Computed values

At the r2SCAN meta-GGA level, the (100) surface plane of Ca12Ag5In [Immm] shows a work function of 2.72 eV. According to r2SCAN meta-GGA, the (130) surface plane of V3GeN [Cmcm] has a work function of 4.21 eV. According to r2SCAN meta-GGA, the (203) surface plane of Pt2Cu [Pnma] has a work function of 5.45 eV. According to r²SCAN+D4, the (100) surface plane of As2Se6S [C2/m] has a work function of 5.61 eV. At the r2SCAN meta-GGA level, the (0001) surface of Cr2Rh2C [R-3m] shows a work function of 4.69 eV. According to r2SCAN meta-GGA, the (012) surface plane of Ca3Ag3Ga8 [Immm] has a work function of 3.78 eV. At the r2SCAN meta-GGA level, the (110) surface plane of Ir3Zn5 [Cmmm] shows a work function of 4.02 eV. According to r2SCAN meta-GGA, the (10-11) surface plane of Ca2RhZn3 [R-3m] has a work function of 2.58 eV. At the r²SCAN+rVV10 level, the (20-3) surface plane of CsGaP [C2/m] shows a work function of 1.92 eV. According to r2SCAN meta-GGA, the (121) surface plane of PtZn4 [I4/m] has a work function of 4.67 eV. According to r²SCAN+rVV10, the (01-15) surface plane of Tb3Se2 [R-3m] has a work function of 3.06 eV. At the r2SCAN meta-GGA level, the (102) surface of TiTaN [P2/m] shows a work function of 4.12 eV. At the r2SCAN meta-GGA level, the (010) surface plane of FeNiSb4 [P21/c] shows a work function of 4.78 eV. At the r2SCAN meta-GGA level, the (101) surface plane of Hf2CuSi4 [Cmcm] shows a work function of 4.27 eV. According to r2SCAN meta-GGA, the (010) surface plane of Sc7Ge2Te2 [Imm2] has a work function of 3.70 eV. According to r2SCAN meta-GGA, the (101) surface plane of CaIrAl4Si2 [P4/mmm] has a work function of 3.41 eV.